At the r2SCAN+rVV10 level, an isolated Ru adatom on strained Mo(110) (in-plane εxx = εyy = −1.5%) shows a distance to the nearest Mo atom (at its lowest site) of 2.37 Å, a height above the clean surface's outermost atom (at its lowest site) of 1.81 Å, a Bader charge (at its lowest site) of -0.60 e and a magnitude of its Hirshfeld spin moment (at its lowest site) of 0.00 μB.